Simulation summary

PET-OMAD-S+D3(BJ) (machine-learned potential) gives AlSc2In2N5 (R3m) a Voigt–Reuss–Hill shear modulus of 118.3 GPa, a Hill-averaged Young's modulus of 299.4 GPa, an elastic constant C11 of 387.0 GPa, an elastic constant C12 of 136.3 GPa, an elastic constant C13 of 115.3 GPa and an elastic constant C33 of 409.1 GPa.
EAM (force field) predicts that PtNiCo2 (C2/m) has a Voigt–Reuss–Hill shear modulus of 57.21 GPa, a Hill-averaged Young's modulus of 156.2 GPa, a Voigt-Reuss-Hill Poisson ratio ν_VRH of 0.365, a polycrystalline longitudinal sound velocity of 4.530 km s⁻¹, a transverse elastic wave velocity in the polycrystal of 2.085 km s⁻¹ and a Debye temperature derived from elastic moduli of 307.9 K.
EAM (force field) gives CoNi6Cu (P4/mmm) a Voigt–Reuss–Hill shear modulus of 80.89 GPa, a Hill-averaged Young's modulus of 210.1 GPa, an elastic constant C11 of 234.9 GPa, an elastic constant C12 of 143.2 GPa, an elastic constant C13 of 143.3 GPa and an elastic constant C33 of 234.1 GPa.
SevenNet-l3i5 (machine-learned potential) predicts that Y2Sc3AlN6 (P3m1) has a Voigt–Reuss–Hill shear modulus of 104.8 GPa, a Hill-averaged Young's modulus of 263.5 GPa, an elastic constant C11 of 314.3 GPa, an elastic constant C12 of 123.6 GPa, an elastic constant C13 of 96.74 GPa and an elastic constant C33 of 364.9 GPa.